Computed values

- RbLa4InTe4 (P2/m), interstitial O: r2SCAN+rVV10 binding energy (BE) of one additional O atom 4.50 eV, ΔV on adding one O atom 6.2 Å³, change in total magnetic moment of the cell on adding one O atom 0.00 μB
- B₈HfIn₆O₂₄Pb (R3̄), start: r²SCAN: GW (G0W0 from r2SCAN) calculated band-gap energy 4.74 eV
- (213̄0)-oriented LaRh surface (P6₃/mmc): r2SCAN (remark: perhaps lowered by a distortion) E_surf 0.45 J/m^2
- Mo₂O₄Rb (P1̄): HSE06 calculated direct band gap 0.75 eV
- Be₈Se₉ (C2/c): r2SCAN+rVV10 V/N 17.7 Å^3/atom
- Rb2Sc2Te3S (R3m), elements: metals: r2SCAN+rVV10 lowest antisite pair formation energy 2.75 eV
- FeO₆Sr₂W (P2₁/c): r2SCAN magnetic moment 0.40 μ_B/atom
- NaYIr3Si3 (P4/nmm), (001) surface: r2SCAN E_surf 0.28 J/m^2
- (111̄)-oriented La₂O₁₂W₃ surface (C2/c): r2SCAN (remark: perhaps lowered by a distortion) E_surf 0.55 J/m^2
- GaAl2N3 (Cc), Si on Al's site: a hydrogen-like model (on r2SCAN's band mass) (remark: a hydrogen-like estimate) deepest defect level from the nearest band edge (HSE06) 0.05 eV, impurity donor depth below the bottom of the conduction band with the HSE06 hybrid functional 0.05 eV
- B₄Co₄Zr (P4₂/n): r2SCAN V/N 9.2 Å^3/atom
- (100)-oriented K₂N₂O₅ surface (P1): r2SCAN (remark: perhaps lowered by a distortion) E_surf 0.21 J/m^2
- SnTe₂₇Zn₂₆ (F4̄3m): r2SCAN+rVV10 V/N 28.6 Å^3/atom
- AlAs₁₀Ga₇In₂ (P1), Hᵢ center: the study of a defect (r2SCAN+rVV10, against HSE06's band edges) defect formation energy at mid-gap under the most favorable growth conditions 2.01 eV
- SrZn₂ (Imma): r2SCAN formation energy -0.25 eV atom⁻¹
- α-O₂Pt (P3̄m1): optB86b-vdW formation energy -0.58 eV atom⁻¹; vs experiment: O2Pt (phase not stated): formation enthalpy = -133.98 kJ/mol (298 K)